DFT results

- trigonal CsLiTeCl$_6$ in P312, neutral Cl-site vacancy (VCl), 27-atom supercell: r²SCAN average outward movement of the atoms coordinating the defect site 0.112 Å, maximum host-atom displacement 0.542 Å